Co4Si (space group P-1), (01-1) surface plane by r²SCAN → surface formation energy 2.23 J/m²
Pd3S (space group Cmcm), (001) surface plane by r²SCAN → surface formation energy 1.06 J/m²
Be3NiPt2 (space group P-3m1), (10-11) surface plane by r²SCAN → surface formation energy 2.08 J/m²
LaNbO6SrZn (space group P21), (011) surface plane by r²SCAN → surface formation energy 1.13 J/m²
AgNi2O4 (space group P2/m), (111) surface by r²SCAN → surface formation energy 0.78 J/m²
N6Re3Zn (space group P63/mcm), (0001) surface plane by r²SCAN → surface formation energy 0.96 J/m²
AuHf11O36Zn12 (space group P1), (1-21) surface plane by r²SCAN → surface formation energy 1.31 J/m²
AgAu2InO6Sc2 (space group C2/m), (13-2) surface plane by r²SCAN → surface formation energy 0.80 J/m²
ordered Hf0.4Zr0.2Ti0.4OsIrAl (space group P4mm), (001) surface plane by r²SCAN → surface formation energy 2.51 J/m²
CuMo8Na15O32 (space group R-3m), (01-12) surface plane by r²SCAN → surface formation energy 0.58 J/m²
KAl5Sb4Te2 (space group I-4m2), (001) surface by r2SCAN+rVV10 → surface formation energy 0.33 J/m²
AsSYZn (space group R3m), (10-11) surface plane by r2SCAN+rVV10 (remark: may be polar) → surface formation energy 0.95 J/m²